In-Ga-Zn oxide (amorphous, 3:1:1 metal atomic ratio), In atom (bonded to 5 O; 4.00 Å from the defect) at an O vacancy (charge 0; the missing O was bonded to 2 In and 2 Zn; nearest metals Zn at 1.5 Å, In at 1.9 Å, In at 2.3 Å, Zn at 2.3 Å and Zn at 3.5 Å) | LAK on r²SCAN geometries (remark: such values missed their lab check, which had only other elements; a learned potential made the glass; it may ionize in a larger cell) | indium-115 quadrupolar coupling C_Q: 188 MHz
amorphous indium zinc oxide with an atomic In:Zn ratio of 2:1, In atom (bonded to 5 O; to 6 O without the defect; 2.51 Å from the defect) at an O vacancy (charge +2; the missing O was bonded to 4 In and 1 Zn; nearest metals Zn at 2.3 Å, In at 2.4 Å, In at 2.4 Å, In at 2.5 Å and In at 2.8 Å) | LAK on r²SCAN geometries (remark: such values missed their lab check, which had only other elements; a learned potential made the glass; includes a lasting rearrangement of the glass) | indium-115 quadrupolar coupling C_Q: -294 MHz